{"compound": "gaseous NiCl2(tmeda)⁺", "system": "quartet, cation of: dichloro(tetramethylethylenediamine)nickel", "method": "ωB97X-D3(BJ)", "remark": "a ground state's spin is unsure", "Hirshfeld charge of the nickel atom [e]": 0.37, "per-atom Cl Hirshfeld charge [e]": -0.12, "Hirshfeld charge on the tetramethylethylenediamine ligand [e]": 0.86, "net Hirshfeld spin population at the Ni site": 1.90, "Hirshfeld spin population per Cl atom": 0.36, "Hirshfeld spin population on the tetramethylethylenediamine ligand": 0.38}